First-principles data

| Compound | Space group | Case | Theory | Remark | Electron effective mass m* [mₑ] | experimental value |
|---|---|---|---|---|---|---|
| trigonal zirconium molybdate | P-3m1 | nanosheet, 2L | DFT-LDA | - | 0.58 | - |
| monoclinic Al2 N6 Sc3 Y1 | Pm | - | r²SCAN | - | 0.53 | - |
| monoclinic Ga8 S1 Se6 Te1 | Cm | - | r2SCAN+D3(BJ) | - | 0.19 | - |
| Cd2MgZnS3Te | Pm | - | GGA-PBE | - | 0.15 | - |
| orthorhombic Mo1 Se3 Te1 W1 | Pmn21 | - | PBE+D3(BJ) | doubtful | 0.47 | - |
| Sr3MgSe4 | Pm-3m | - | rev-vdW-DF2 | - | 0.11 | - |
| monoclinic Mo2 S2 Se1 Te1 | Pm | nanosheet, 2L | PBE+D3(BJ) | doubtful | 0.65 | - |
| cubic lead nickel tungstate | Fm-3m | - | r²SCAN | - | 2.19 | - |
| triclinic Hg1 Mg1 O1 S5 Si2 | P1 | - | GGA-PBEsol | - | 0.22 | - |
| rhombohedral bismuth telluride | R-3m | nanosheet, 1L nanosheet | DFT-LDA | - | 0.09 | - |
| monoclinic beryllium aluminate | P21/m | - | GGA-PBE | - | 0.43 | - |
| orthorhombic Al2 Hf1 O5 | Cmcm | - | GGA-PBEsol | - | 0.42 | - |
| HfZrSiGeO8 | I-4 | - | GGA-PBE | - | 1.63 | - |
| monoclinic Ca1 I6 Mg2 | C2/m | - | DFT-LDA | - | 0.30 | - |
| hexagonal indium monosulfide | P63/mmc | nanosheet, 2L | r2SCAN+D3(BJ) | - | 0.23 | - |
| WMoSSe3 | Cm | sheet, 2 layers | r2SCAN+rVV10 | doubtful | 0.57 | - |
| orthorhombic Ba1 O6 Sr1 Zr2 | Imm2 | - | DFT-LDA | - | 0.63 | - |
| Al2 Se1 Te1 | - | nanosheet | GLLB-SC | doubtful | 0.48 | - |
| monoclinic Ga3 In1 S1 Se1 Te2 | Cm | - | r2SCAN+D3(BJ) | - | 0.17 | - |
| 3R-MoSe2 | R3m | - | DFT-LDA | - | 0.61 | MoSe2 (P63/mmc): electron mass 0.8 m_e (monolayer) |
| monoclinic Al2 In3 N5 | Cm | - | GGA-PBEsol | - | 0.11 | - |
| rhombohedral Ge1 Pt2 Si1 Ti2 | R3m | - | r²SCAN | - | 0.57 | - |
| monoclinic Ge1 O8 Si2 Sn1 | Pm | - | DFT-LDA | - | 0.34 | - |
| orthorhombic As3 Ga5 P2 | Imm2 | - | rSCAN | - | 0.08 | - |
| monoclinic S1 Se2 | C2 | - | revPBE+D3(BJ) | - | 0.17 | - |
| Mg2Cd2Te3Se | C2 | - | PBE+D3 | - | 0.11 | - |
| monoclinic Al3 B1 Ga1 In1 P6 | Cm | - | GGA-PBEsol | - | 0.27 | - |
| Ga3Al2As3P2 | Cm | - | DFT-LDA | doubtful | 0.34 | - |
| InZnSiN3 | Cc | - | revPBE | - | 0.21 | - |
| MoSeTe | R3m | - | PBE+D3(BJ) | - | 0.53 | - |
| monoclinic O6 Pb5 Sn1 | Pm | - | rVV10 | - | 0.30 | - |
| tetragonal In1 N2 Sc1 | P4/mmm | - | revPBE | doubtful | 0.35 | - |